DFT results

| Formula | System | Method | Remark | Infrared intensity (per cell, field normal to the surface) [km/mol] |
|---|---|---|---|---|
| α-cristobalite SiO<sub>2</sub>(101) with a single-silanol density of 4.9 nm⁻² | band of the skeletal bend at N bonded to two C and Hf (mixed with the Hf-N stretch of N bonded to two C and Hf; rock of CH3 bonded to N; one mode per cell) at the reacting site after the step O-H* + HfCp(NMe2)3 → O-Hf(NMe2)3* + CpH, 1.6 nm² supercell | r2SCAN+rVV10 | not checked against measurements; the product may have lower forms | 0.1 |